Simulation summary

tetragonal MgNb₂Ir₂ (space group P4/mbm, #127), Hf at the Nb position (Hf_Nb), substitution level 1/12 by r2SCAN meta-GGA → ΔE_sub -0.70 eV
tetragonal Y₂RuAgC (space group P4/mmm, #123), S at the C position (S_C), substitution level 1/6 by HSE06 hybrid DFT → near-Fermi-level density of states (DOS, window half-width ≈ 0.4 eV) 0.346 states/eV per atom
triclinic W₂Mo₁₃ (space group P1̄, #2), neutral Mo monovacancy (V_Mo) (site 5 of 7), 30-atom simulation cell by r²SCAN+SOC → near-Fermi-level density of states (DOS, window half-width ≈ 0.4 eV) 0.597 states/eV per atom
triclinic Ta₂AgF₁₂ (space group P1̄, #2) by SevenNet-0 (machine-learned potential) (remark: doubtful: it includes the strain energy of another functional's geometry) → ΔE_f -2.76 eV atom⁻¹
rhombohedral Ca₄Zn₃Sn (space group R3̄m, #166), Au at the Zn position (Au_Zn) (8-fold site), substitution level 1/12 by DFT (PBEsol) → near-Fermi-level density of states (DOS, window half-width ≈ 0.4 eV) 0.590 states/eV per atom
TiSn4Se10, sheet by r²SCAN+rVV10 → VBM depth below vacuum 6.06 eV
orthorhombic Ga₃NAsSb (space group Imm2, #44), (0 1 0) surface, thickness t = 7.8 Å by DFT-LDA → calculated band gap E_g 0.00 eV
cubic TiMnIrZn (space group F4̄3m, #216) by r2SCAN meta-GGA → ΔE_f -0.53 eV atom⁻¹